Simulation summary

When Mn substituting for Cu at the Σ5 (210)[001] symmetric tilt grain boundary in fcc Cu (one Mn atom per 0.14 nm² of boundary, pulled along its normal at 0 K with the lateral lattice held, 30-site bicrystal 3.6 Å across at its narrowest with boundaries 12 Å apart) is calculated with r2SCAN, the mean lateral stress at the highest normal stress, tension positive is 11.5 GPa and the τ_b at peak σ_n is 0.0 GPa.